With HISS, we obtain for the complex formed by an interstitial H atom and Si substituting for Hf in monoclinic hafnium oxide (total magnetization (μB): 1 for q = 0, 0 for q = -1) (remark: one charge is never the lowest (negative U); the host also self-traps holes; such values missed their lab check) a vertical luminescence energy for valence-band hole capture, initial defect charge -1 of 0.37 eV and a vertical photoionization energy for hole emission from charge state 0 of 5.97 eV.
Calculations on the band of the Si-O stretch of O bonded to Hf and Si (mixed with the Hf-O stretch of O bonded to Hf and Si; one mode per cell) at the reacting site after the step O-H* + HfCl4 → O-HfCl3* + HCl on (0001) surface of α-quartz SiO<sub>2</sub> bearing 9.7 geminal silanols per nm² (cell area 1.4 nm²) with GGA-PBEsol (remark: not checked against measurements; the product may have lower forms) yield an infrared intensity per cell for polarization perpendicular to the surface of 200 km/mol.